Within GGA-PBEsol, BeZnSe2 (Pmn21) is found to have a volume of 19.4 Å³/atom.
Within r²SCAN, Al6RhIrNb4 (P-3m1) is found to have a volume of 15.4 Å³/atom.